HfZrO4 [P21], Ta on Zr's site, an ordered alloy | r2SCAN meta-GGA | shortest Ta–O separation, defect charge 0 2.03 Å | off-centre displacement of the Ta atom at charge 0 0.03 Å | shortest Ta–O separation, defect charge -1 2.08 Å | off-centre displacement of the Ta atom at charge -1 0.06 Å
wurtzite BeO [P63mc], Ta on Be's site | r2SCAN meta-GGA (remark: this charge state isn't settled) | shortest Ta–O separation, defect charge 0 1.94 Å | off-centre displacement of the Ta atom at charge 0 0.33 Å
ferroelectric LiNbO$_3$ [R3c], Ta-for-Li substitution | HSE06 hybrid DFT (remark: this charge state isn't settled) | shortest Ta–O separation, defect charge +4 1.92 Å | off-centre displacement of the Ta atom at charge +4 0.05 Å | shortest Ta–O separation, defect charge +3 1.92 Å | off-centre displacement of the Ta atom at charge +3 0.07 Å | shortest Ta–O separation, defect charge +2 2.03 Å | off-centre displacement of the Ta atom at charge +2 1.66 Å
trigonal YOF, Ta-for-Y substitution | r2SCAN meta-GGA (remark: this charge state isn't settled) | shortest Ta–O separation, defect charge -2 2.05 Å | off-centre displacement of the Ta atom at charge -2 0.53 Å